DFT results

monoclinic Al$_8$Rh$_5$Ir [#10], biaxially strained by -1.5% in the (001) plane / r2SCAN / atomic volume: 14.4 Å³ per atom
rhombohedral Lu$_2$S$_3$ (lutetium sulfide) [#166] / HSE06+BSE / R at 589 nm: 19.71 % / optical constant n at 589 nm: 2.597
rhombohedral BiHfMg$_2$O$_6$ [#146] / rSCAN / density of states N(E) averaged over approximately E$_F$ ± 0.2 eV: 0.485 states/eV per atom
trigonal Ni$_2$CdBr$_6$ [#162] / HSE06 (remark: doubtful) / CBM effective mass: 1.95 m_e
trigonal Bi$_2$Ag [#164] / HSE06 / density of states N(E) averaged over approximately E$_F$ ± 0.2 eV: 0.438 states/eV per atom / average Fermi velocity: 8.766 10⁵ m/s
orthorhombic CTe$_2$ (carbon ditelluride) [#72] / r2SCAN+D3(BJ) / bulk modulus K: 7 GPa
MgCu2TiTe4 [I-42m] / PBEsol (remark: without LO-TO splitting) / maximum zone-center phonon frequency (no LO-TO splitting): 287 cm^-1
orthorhombic Cd$_4$SeS$_3$ [#65] / HSE06 / theoretical lowest direct bandgap: 0.822 eV
MgPb3Sn2S6 [P3m1], on the lattice of MgPb3Sn2Se6 / HSE06 / theoretical lowest direct bandgap: 1.472 eV
Ti3Ru2Al [P4/mmm] / r2SCAN+rVV10 / formation enthalpy: -0.66 eV/atom
tetragonal Ni$_4$Ta$_3$ [#139], uniaxial ε_[100] = +2%, ε$_⊥$ = 0 / TM / density of states N(E) averaged over approximately E$_F$ ± 0.2 eV: 0.510 states/eV per atom
cubic barium titanate [#221], biaxially strained by -0.8% in the (001) plane / r2SCAN / theoretical E$_g$: 2.18 eV; vs experiment: unstrained BaTiO3 (Pm-3m): band gap = 3.41 eV (thermal gap from high-temperature equilibrium conductivity (above 600 C), conductivity minimum vs PO2)